Calculated properties

Q: What does rev-vdW-DF2//r2SCAN+rVV10 give for the reaction [C2H3O2]* + Ta(NMe2)5 → NMe2* + [C2H3O2]Ta(NMe2)4* (Ta(NMe2)5 = pentakis(dimethylamido)tantalum) at a full inhibitor layer of acetic acid (bound by AcOH → C2H3O2* + ½ H2; 7.4 per nm²) on bare (110) face of tungsten (1.48 nm² periodic slab model) (remark: not checked against measurements; a surface atom is drawn up, over an unknown barrier; from a constrained structure, not a true saddle)?
A: The transition-state energy (relative to the separated reactants) is 7.58 eV and the activation barrier (from the adsorbed state) is 8.12 eV.

Task: estimate the transition-state theory on RPBE with r2SCAN+rVV10's prefactor result for an isolated Cu adatom on Al(100) (remark: the same calculation in r2SCAN+rVV10 missed its lab check on barriers; the prefactor is assumed, and may be tenfold off).
Answer: rate per path of exchange with a surface atom (25 °C) 6e+06 s⁻¹, rate per path of exchange with a surface atom (100 °C) 9.2e+07 s⁻¹, rate per path of exchange with a surface atom (250 °C) 2.1e+09 s⁻¹ and rate per path of exchange with a surface atom (400 °C) 1.2e+10 s⁻¹